DFT results

formula	symmetry	case	theory	remark	result
TiNi2B2	I4/mmm	-	HSE06	-	density of states within about 0.2 eV of the Fermi level 0.391 states/eV per atom
In3GaSe3S	R3m	at p = 2 GPa	PET-OMat-S+D3(BJ) (machine-learned potential)	-	lowest optical phonon at the zone centre (negative if imaginary) 22.26 cm⁻¹
YAgS2	Pmm2	-	HSE06	doubtful: it includes the strain energy of another functional's geometry	formation energy -1.42 eV per atom
BeZnSe2	Pmc2_1	-	PBEsol	without LO-TO splitting	highest zone-center phonon 524 cm⁻¹
MgSn2S2Se	Immm	lattice parameters set to MgPb2S2Se values	r²SCAN	-	lowest optical phonon at the zone centre (negative if imaginary) -124.6 cm⁻¹
Mg4CdSSe4	Imm2	-	r²SCAN	-	bulk modulus 52 GPa
ZrNi2Si2	I4/mmm	-0.75% (110) biaxial strain	HSE06	-	lowest optical phonon at the zone centre (negative if imaginary) 171.8 cm⁻¹
K2NiF4-type Ba2ZrO4	-	-	evGW@r²SCAN	-	theoretical band gap 5.21 eV
TiPtAuLi	I-4m2	-	PET-MAD-S 1.6 (machine-learned potential)	-	volume 15.2 Å³ per atom
BaPdZnAl	R3m	-	rev-vdW-DF2	-	volume 24.9 Å³ per atom
Al5NP4	I-4	-	GFN1-xTB (tight binding)	without LO-TO splitting	highest zone-center phonon 415 cm⁻¹
Al2BP3	I-4m2	-	AM05	-	hole mass (harmonic mean over directions) 0.336 m_e
CoPd3	I4/mmm	-	HSE06	-	volume 14.7 Å³ per atom
LuAlSn	P-6m2	-	SCAN	-	formation energy -0.35 eV per atom
AgInTe2	P3m1	-	LDA	-	density of states within about 0.2 eV of the Fermi level 0.193 states/eV per atom
LiGaTe2	R-3m	-	r²SCAN+D4	-	formation energy -0.52 eV per atom